| Crystal | System | Functional | Remark | Reaction energy per added molecule (on going from 2.00 to 4.00 per nm², negative if favourable) [eV] |
|---|---|---|---|---|
| β-phase Si3N4(0001) (areal densities: OH 6.0 nm⁻², NH 6.0 nm⁻²) | ordered monolayer of the silanetriol C11H27NO3Si (O-H* + R-Si(OH)3 → O-Si(OH)2R* + H2O, R = 11-aminoundecyl) | BEEF-vdW on rev-vdW-DF2 geometries | not checked against measurements; the silanes aren't cross-linked; the uncoated surface has a lower, rebuilt form; a small difference, which magnifies errors | -0.3 |